DFT results

- KMgCrF6 in P-31c: r2SCAN+U CBM effective mass 29.00 m0
- MnRu$_{3}$Ta$_{2}$ in No. 123: r2SCAN meta-GGA (remark: metallic, and in good metals electrons carry most of the heat) B/G ratio 2.03, longitudinal elastic wave velocity (v$_{l}$) 5.21 km s⁻¹, transverse elastic wave velocity v$_{t}$ 2.84 km s⁻¹, average elastic wave velocity v$_{m}$ 3.17 km s⁻¹, θ$_{Debye}$ 380 K, minimum lattice contribution to the thermal conductivity 0.98 W/m-K